Relaxed structures from a DFT study of the aqueous cleavage of the Hf-O bond of Hf(OH)3-OZr(OH)3 (a cluster model of doped or mixed HfO2) by HF with H3O⁺; 3 further explicit waters, its parts already together

They can include metastable forms and fragments. Learned potentials proposed many of the starting structures.

An intermediate (1 F, 16 H, 1 Hf, 11 O and 1 Zr atoms, charge +1, singlet), relaxed in B3LYP-D4 in a continuum of water:
30
pbc="F F F"
O 0.684 -2.453 1.285
Zr 0.949 -0.451 1.567
O 0.175 -0.441 3.771
O -1.323 -0.399 1.334
O 1.249 0.091 -0.29
Hf 0.202 1.017 -1.705
O -1.046 2.022 -3.381
O 0.564 1.807 1.849
O -1.683 0.442 -1.072
F 1.622 1.406 -3.071
O 2.758 -0.443 2.376
O 0.055 -0.951 -2.846
O -0.233 -2.994 -1.207
O 0.234 2.743 -0.596
H 1.296 -3.124 1.622
H -0.724 -0.126 3.963
H -1.573 -0.109 0.387
H -0.327 3.509 -0.78
H 0.385 2.283 0.978
H -1.798 -1.225 1.515
H -1.162 -3.247 -1.101
H -0.094 2.115 2.491
H 3.151 -0.593 3.246
H -0.066 -1.747 -2.238
H 0.745 -0.08 4.469
H 0.776 -1.174 -3.456
H 0.096 -2.811 -0.284
H -0.652 2.661 -3.997
H -2.307 -0.052 -1.621
H -1.952 2.324 -3.207

The reactants' complex (1 F, 16 H, 1 Hf, 11 O and 1 Zr atoms, charge +1, singlet), relaxed in B3LYP-D4 in a continuum of water:
30
pbc="F F F"
O 1.566 -0.308 -3.095
Zr 1.46 -0.997 -1.248
O 1.248 -1.704 0.925
O 2.564 0.686 -0.31
O -0.242 0.256 -0.744
Hf -0.912 1.213 1.056
O -2.025 2.35 2.24
O -0.11 -2.47 -1.594
O -2.706 -0.005 0.498
F -2.268 -2.219 -0.532
O 3.004 -2.215 -1.288
O -0.369 -0.261 2.361
O 0.951 2.068 1.128
O -1.62 2.71 -0.555
H 1.088 0.335 -3.635
H 2.073 -1.87 1.406
H 3.394 0.484 0.149
H -1.113 2.805 -1.379
H 0.118 -3.412 -1.636
H -3.446 -0.074 1.121
H 2.005 1.287 0.306
H -0.863 0.293 -1.488
H -1.057 -2.373 -1.125
H 3.53 -2.826 -0.756
H 0.637 -1.196 1.55
H -1.04 -0.797 2.808
H 1.293 2.563 1.886
H -2.733 3.001 2.155
H -2.55 -0.933 0.08
H -1.878 3.606 -0.283
